optB88-vdW run on (100) PdNiInSb surface (#31), 3.6 Å thick layer (remark: doubtful: it includes the strain energy of another functional's geometry) finished: surface energy = 1.02 J/m2
DFT-LDA run on Ti2SiGe (C2/m), (100) surface, 8.7 Å film (remark: doubtful: it includes the strain energy of another functional's geometry) finished: surface energy = 1.38 J/m2
GGA-PBEsol run on SrSnP (P4/nmm), (100) surface, 8.6 Å film finished: work function = 3.39 eV
r²SCAN+rVV10 run on AuIn4 (C2/m), (100) surface, 9.2 Å film finished: work function = 4.13 eV